crystal  symmetry  system  functional  remark  result
CrRh7  #225  point defect V_Rh⁰ (next to 2 Cr and 10 Rh), 32-atom cell, Rh-rich  SevenNet-l3i5 (machine-learned potential)  -  defect formation enthalpy ΔHf 1.08 eV
InZnVF6  P312  -  PBEsol  -  formation energy from the elements -2.36 eV per atom
MoS2Se2Ta  -  point defect P_S (next to 2 Mo and 1 Ta) in a sheet, 1 in 12  PBEsol  -  ΔE_sub 1.69 eV
Cu4Al7NiO16  C2221  middle pair  r2SCAN+rVV10  doubtful  density of electronic states g(E) within roughly 0.4 eV on either side of the Fermi level 0.211 states/eV per atom; spin polarization around the Fermi energy -95.99 %; M_tot per cell 6 μ_B; largest single-site spin moment (m_max) 0.793 μ_B
La3NbO7  #20  point defect W_Nb, 1 in 4  r2SCAN+D3(BJ)  -  M_tot per cell 1 μ_B; largest single-site spin moment (m_max) 0.469 μ_B
ErPdCu4  F-43m  Li substituting for Pd, 1 in 4  r²SCAN  -  density of electronic states g(E) within roughly 0.4 eV on either side of the Fermi level 0.734 states/eV per atom; spin polarization around the Fermi energy -34.92 %; M_tot per cell 12.51 μ_B; largest single-site spin moment (m_max) 2.931 μ_B
BrLa5Sb3  #193  point defect V_Br⁰, 36-atom cell, from the pure elements  r2SCAN+SOC  doubtful: it includes the strain energy of another functional's geometry  defect formation enthalpy ΔHf 3.52 eV
Hf4TaSe10  P-1  La substituting for Hf (site 1 of 2), 1 in 8  r2SCAN+D3(BJ)  -  ΔE_sub -0.26 eV